At the r2SCAN with HSE06 band edges level, Cl on O's site in KSnO(PO4) (Pna21) (site 4a at 0.24 0.54 0.68) shows an unpaired-spin count for q = +1 of 0.00, an unpaired-spin count for q = 0 of 1 and an unpaired-spin count for q = -1 of 0.00.